First-principles data

At the HSE06 hybrid DFT level, KNiBr4 (space group No. 2) shows a size of the largest magnetic moment inside any nickel atomic sphere of 1.47 μB and a size of the largest magnetic moment inside any bromine atomic sphere of 0.25 μB.